Compound & Space group & Case & Functional & Remark & E_surf [J/m^2] \\
\hline
(112̄0)-oriented KGeO₆I surface & P312, No. 149 & 7.6 Å thick & r²SCAN+rVV10 & - & 1.15 \\
Ti6CoCu5 & Cmm2 & (010) surface, 12.9 Å film & DFT (LDA) & doubtful: it includes the strain energy of another functional's geometry & 1.94 \\
(010)-oriented TiNb₂C₃ surface & C2/m, No. 12 & 4.7 Å thick & r²SCAN+D3(BJ) & - & 3.97 \\
Ba2CdZnO2S2 & P3m1 & (11-20) surface, 10.2 Å film & SevenNet-0+D3(BJ) (machine-learned potential) & - & 0.60 \\
HfTa2Nb2 & R-3m & (0001) surface, 9.5 Å film & PET-MAD-S 1.6 (machine-learned potential) & - & 2.77 \\
(0001)-oriented Pt₃Mn surface & P6₃/mmc, No. 194 & 4.5 Å thick & CHGNet 0.3.0 (machine-learned potential) & - & 0.80 \\
(010)-oriented WTa₁₁ surface & Cmmm, No. 65 & 6.9 Å thick & EAM (force field) & - & 1.98 \\
(112̄0)-oriented SnPtMg₂ surface & P6₃/mmc, No. 194 & 11.5 Å thick & PET-OMat-S (machine-learned potential) & - & 0.75 \\